{"formula": "amorphous Ga-Zn-O with Ga:Zn = 2:1", "case": "O atom (bonded to 3 Ga and 1 Zn at 1.88 to 2.18 Å), sample 5, generated by quenching, no defect introduced", "xc": "HSE06 on r²SCAN geometries", "remark": "such values missed their lab check; a learned potential made the glass", "¹⁷O C_Q [MHz]": -2.81}
{"formula": "amorphous indium gallium zinc oxide with an atomic ratio of In:Ga:Zn = 2:3:1", "case": "O atom (bonded to 1 In, 1 Ga and 1 Zn; to 2 In, 1 Ga and 1 Zn without the defect; 3.19 Å from the defect) at an O vacancy (charge +2; the missing O was bonded to 2 In and 2 Ga; nearest metals Ga at 2.4 Å, In at 2.5 Å, Ga at 2.6 Å, In at 2.9 Å and In at 3.6 Å)", "xc": "HSE06 on r²SCAN geometries", "remark": "such values missed their lab check; a learned potential made the glass", "¹⁷O C_Q [MHz]": 4.14}
{"formula": "amorphous In-Ga-O with In:Ga = 1:2", "case": "O atom (bonded to 1 In and 2 Ga at 1.86 to 2.20 Å), sample 8, generated by quenching, no defect introduced", "xc": "HSE06 on r²SCAN geometries", "remark": "such values missed their lab check; a learned potential made the glass", "¹⁷O C_Q [MHz]": 3.08}
{"formula": "amorphous indium gallium zinc oxide with an atomic ratio of In:Ga:Zn = 3:1:1", "case": "O atom (bonded to 2 In and 1 Ga; 3.87 Å from the defect) at an O vacancy holding one H (charge -1; as H on metal; the missing O was bonded to 4 In; nearest metals In at 2.2 Å, In at 2.3 Å, In at 2.5 Å, In at 2.6 Å and Ga at 3.5 Å)", "xc": "LAK on r²SCAN geometries", "remark": "such values missed their lab check; a learned potential made the glass; it may ionize in a larger cell; metals trap two of the electrons, and in HSE06 such forms are almost never as stable as charge +1", "¹⁷O C_Q [MHz]": -3.23}
{"formula": "amorphous In-Ga-O with In:Ga = 1:5", "case": "O atom (neighbours Ga at 1.96 Å (which has 4 O), Ga at 1.97 Å (4 O), In at 2.18 Å (5 O), In at 2.38 Å (6 O); 2.25 Å from the defect) at an O vacancy (charge +2; the missing O was bonded to 1 In and 2 Ga; nearest metals Ga at 2.1 Å, In at 2.3 Å, Ga at 3.1 Å, Ga at 3.5 Å and In at 3.6 Å)", "xc": "HSE06 on r²SCAN geometries", "remark": "such values missed their lab check; a learned potential made the glass", "¹⁷O C_Q [MHz]": 3.72, "EFG asymmetry parameter η": 0.63}
{"formula": "amorphous In2O3 (a-In2O3)", "case": "O atom (bonded to 3 In; 3.86 Å from the defect) at an O vacancy with one H 3.3 Å away (charge -1; as H on metal; the missing O was bonded to 3 In; the metals nearest to the vacant site are In at 1.4 Å, In at 1.9 Å, In at 2.3 Å, In at 3.1 Å and In at 3.8 Å)", "xc": "r²SCAN", "remark": "such values missed their lab check; a learned potential made the glass; metals trap two of the electrons, and in HSE06 such forms are almost never as stable as charge +1", "¹⁷O C_Q [MHz]": 4.01, "EFG asymmetry parameter η": 0.27}
{"formula": "amorphous In-Zn oxide (In:Zn = 2:1)", "case": "O atom (bonded to 4 In at 2.11 to 2.33 Å), defect-free, quenched sample 3", "xc": "HSE06 on r²SCAN geometries", "remark": "such values missed their lab check; a learned potential made the glass; the sign means little, as η is near 1", "¹⁷O C_Q [MHz]": 2.39}
{"formula": "amorphous In-Zn-O with In:Zn = 1:5", "case": "O atom (bonded to 2 In and 3 Zn; to 2 In and 1 Zn without the defect; 3.03 Å from the defect) at an O vacancy holding one H (charge +1; as H on metal; the missing O was bonded to 1 In and 3 Zn; nearest metals Zn at 2.1 Å, Zn at 2.2 Å, Zn at 2.4 Å, In at 2.4 Å and Zn at 3.1 Å)", "xc": "r²SCAN", "remark": "such values missed their lab check; a learned potential made the glass", "¹⁷O C_Q [MHz]": 3.87, "EFG asymmetry parameter η": 0.46}
{"formula": "amorphous In-Zn-O with In:Zn = 5:1", "case": "O atom (bonded to 3 In and 1 Zn at 1.97 to 2.36 Å), sample 6, generated by quenching, no defect introduced", "xc": "HSE06 on r²SCAN geometries", "remark": "such values missed their lab check; a learned potential made the glass", "¹⁷O C_Q [MHz]": 4.43}
{"formula": "amorphous Ga-Zn-O with Ga:Zn = 5:1", "case": "O atom (bonded to 2 Ga and 1 Zn; 2.44 Å from the defect) at an O vacancy (charge +2; the missing O was bonded to 3 Ga; nearest metals Ga at 1.7 Å, Ga at 2.4 Å, Ga at 2.7 Å, Ga at 2.9 Å and Ga at 3.2 Å)", "xc": "LAK on r²SCAN geometries", "remark": "such values missed their lab check; a learned potential made the glass", "¹⁷O C_Q [MHz]": 6.05}
{"formula": "amorphous indium gallium zinc oxide with an atomic ratio of In:Ga:Zn = 2:1:3", "case": "O atom (bonded to 2 In and 2 Zn; 3.98 Å from the defect) at an O vacancy (charge +2; the missing O was bonded to 2 In and 2 Zn; nearest metals Zn at 1.8 Å, In at 2.6 Å, Zn at 2.6 Å, In at 2.7 Å and In at 3.4 Å)", "xc": "HSE06 on r²SCAN geometries", "remark": "such values missed their lab check; a learned potential made the glass; includes a lasting rearrangement of the glass", "¹⁷O C_Q [MHz]": -2.35}
{"formula": "amorphous Ga2O3 (a-Ga2O3)", "case": "O atom (bonded to 3 Ga; 3.64 Å from the defect) (the higher in coupling of 2 such) at an O vacancy holding two H (charge +2; as one H on metal and a hydroxyl; the missing O was bonded to 3 Ga; nearest metals Ga at 1.9 Å, Ga at 2.3 Å, Ga at 2.5 Å, Ga at 2.7 Å and Ga at 2.9 Å)", "xc": "LAK on r²SCAN geometries", "remark": "such values missed their lab check; a learned potential made the glass", "¹⁷O C_Q [MHz]": 5.23}
{"formula": "amorphous indium gallium zinc oxide with an atomic ratio of In:Ga:Zn = 3:2:1", "case": "O atom (bonded to 3 In and 1 Zn; 3.59 Å from the defect) at an O vacancy (charge +2; the missing O was bonded to 1 In, 1 Ga and 2 Zn; nearest metals In at 2.2 Å, Zn at 2.3 Å, Ga at 2.5 Å, Zn at 2.6 Å and In at 3.6 Å)", "xc": "HSE06 on r²SCAN geometries", "remark": "such values missed their lab check; a learned potential made the glass; includes a lasting rearrangement of the glass", "¹⁷O C_Q [MHz]": 2.76}
{"formula": "amorphous indium gallium zinc oxide with an atomic ratio of In:Ga:Zn = 10:1:1", "case": "O atom (bonded to 3 In and 1 Ga; 3.11 Å from the defect) at interstitial H (charge -1; as a hydroxyl; nearest metals In at 2.5 Å, In at 2.7 Å, In at 2.8 Å, Ga at 2.8 Å and Ga at 2.9 Å)", "xc": "LAK on r²SCAN geometries", "remark": "such values missed their lab check; a learned potential made the glass; it may ionize in a larger cell; metals trap two of the electrons, and in HSE06 such forms are almost never as stable as charge +1", "¹⁷O C_Q [MHz]": -1.86}
{"formula": "amorphous InGaZnO4 (a-InGaZnO4)", "case": "O atom (bonded to 1 In and 2 Ga; 3.03 Å from the defect) at an O vacancy with one H 3.5 Å away (charge -1; as H on metal; the missing O was bonded to 3 In and 1 Ga; the metals nearest to the vacant site are In at 1.6 Å, In at 1.8 Å, In at 2.2 Å, Zn at 3.5 Å and Ga at 3.6 Å)", "xc": "r²SCAN", "remark": "such values missed their lab check; a learned potential made the glass; metals trap two of the electrons, and in HSE06 such forms are almost never as stable as charge +1", "¹⁷O C_Q [MHz]": 6.15, "EFG asymmetry parameter η": 0.34}
{"formula": "amorphous indium gallium zinc oxide with an atomic ratio of In:Ga:Zn = 5:1:6", "case": "O atom (of a hydroxyl; neighbours In at 2.14 Å (which has 5 O), In at 2.18 Å (6 O), In at 2.59 Å (6 O); H at 1.003 Å; 1.0 Å from the defect) at interstitial H (charge -1; as a hydroxyl; nearest metals In at 2.6 Å, In at 2.6 Å, In at 2.6 Å, Ga at 2.7 Å and Zn at 2.9 Å)", "xc": "HSE06 on r²SCAN geometries", "remark": "such values missed their lab check; a learned potential made the glass; it may ionize in a larger cell; metals trap two of the electrons, and in HSE06 such forms are almost never as stable as charge +1; includes a lasting rearrangement of the glass; the sign means little, as η is near 1", "¹⁷O C_Q [MHz]": -3.75, "EFG asymmetry parameter η": 0.98}
{"formula": "amorphous In-Ga-Zn oxide (In:Ga:Zn = 3:1:2)", "case": "O atom (bonded to 1 Ga and 2 Zn; 2.82 Å from the defect) at an O vacancy with one H 2.8 Å away (charge -1; as H on metal; the missing O was bonded to 2 In, 1 Ga and 1 Zn; the metals nearest to the vacant site are In at 1.5 Å, In at 2.1 Å, Zn at 2.2 Å, Ga at 2.2 Å and Ga at 3.4 Å)", "xc": "HSE06 on r²SCAN geometries", "remark": "such values missed their lab check; a learned potential made the glass; metals trap two of the electrons, and in HSE06 such forms are almost never as stable as charge +1", "¹⁷O C_Q [MHz]": 5.12}
{"formula": "amorphous indium gallium zinc oxide with an atomic ratio of In:Ga:Zn = 1:1:4", "case": "O atom (bonded to 1 In, 1 Ga and 1 Zn; 2.92 Å from the defect) at an O vacancy (charge +2; the missing O was bonded to 1 Ga and 3 Zn; nearest metals Ga at 1.8 Å, Zn at 2.0 Å, Zn at 2.3 Å, Zn at 2.5 Å and Ga at 2.9 Å)", "xc": "HSE06 on r²SCAN geometries", "remark": "such values missed their lab check; a learned potential made the glass", "¹⁷O C_Q [MHz]": 5.31}
{"formula": "amorphous In-Ga-O with In:Ga = 3:1", "case": "O atom (bonded to 2 In and 1 Ga; 2.99 Å from the defect) at an O vacancy holding one H (charge -1; as H on metal; the missing O was bonded to 3 In and 1 Ga; nearest metals In at 2.1 Å, In at 2.2 Å, Ga at 2.5 Å, In at 2.7 Å and In at 3.6 Å)", "xc": "LAK on r²SCAN geometries", "remark": "such values missed their lab check; a learned potential made the glass; it may ionize in a larger cell; metals trap two of the electrons, and in HSE06 such forms are almost never as stable as charge +1", "¹⁷O C_Q [MHz]": 5.24}
{"formula": "amorphous In-Ga-O with In:Ga = 1:1", "case": "O atom (bonded to 2 In and 1 Ga; 2.94 Å from the defect) at an O vacancy (charge 0; the missing O was bonded to 2 In and 1 Ga; nearest metals Ga at 1.6 Å, In at 2.0 Å, In at 2.3 Å, In at 3.6 Å and In at 3.7 Å)", "xc": "r²SCAN", "remark": "such values missed their lab check; a learned potential made the glass", "¹⁷O C_Q [MHz]": 5.96, "EFG asymmetry parameter η": 0.49}
{"formula": "amorphous In-Zn-O with In:Zn = 1:3", "case": "O atom (bonded to 1 In and 3 Zn; 3.45 Å from the defect) at an O vacancy (charge 0; the missing O was bonded to 1 In and 3 Zn; nearest metals In at 1.7 Å, Zn at 1.8 Å, Zn at 2.1 Å, Zn at 2.5 Å and In at 3.3 Å)", "xc": "r²SCAN", "remark": "such values missed their lab check; a learned potential made the glass; it may ionize in a larger cell", "¹⁷O C_Q [MHz]": 2.22, "EFG asymmetry parameter η": 0.71}
{"formula": "amorphous Ga-Zn-O with Ga:Zn = 1:2", "case": "O atom (bonded to 1 Ga and 3 Zn at 1.90 to 2.12 Å), sample 6, generated by quenching, no defect introduced", "xc": "r²SCAN", "remark": "such values missed their lab check; a learned potential made the glass; the sign means little, as η is near 1", "¹⁷O C_Q [MHz]": -2.77, "EFG asymmetry parameter η": 0.95}
{"formula": "amorphous In-Zn-O with In:Zn = 1:2", "case": "O atom (bonded to 4 Zn; 2.61 Å from the defect) at an O vacancy holding two H (charge +2; as one H on metal and a hydroxyl; the missing O was bonded to 1 In and 3 Zn; nearest metals Zn at 1.9 Å, Zn at 2.0 Å, In at 2.2 Å, Zn at 2.2 Å and Zn at 2.8 Å)", "xc": "r²SCAN", "remark": "such values missed their lab check; a learned potential made the glass", "¹⁷O C_Q [MHz]": -2.54, "EFG asymmetry parameter η": 0.35}
{"formula": "amorphous In-Zn-O with In:Zn = 1:1", "case": "O atom (bonded to 2 In and 2 Zn; 3.68 Å from the defect) at interstitial H (charge +1; as a hydroxyl; nearest metals Zn at 2.3 Å, Zn at 2.3 Å, Zn at 2.6 Å, Zn at 2.9 Å and In at 3.0 Å)", "xc": "r²SCAN", "remark": "such values missed their lab check; a learned potential made the glass", "¹⁷O C_Q [MHz]": -2.26, "EFG asymmetry parameter η": 0.82}